First-principles data

interstitial O near the interface of amorphous HfO2 on amorphous In3GaZn2O8, 0.5 Å into the amorphous In3GaZn2O8 from interface 2, bonded to 1 Hf + 1 O + 2 Zn at charge 0, bonded to 2 Hf + 1 Zn at charge -2 by HISS (remark: one site in one model; includes a wider rearrangement of the stack; the defect moves or rebonds away from this site; the same calculation in HSE06 missed its lab check) => effective correlation energy U (charge -1) -1.25 eV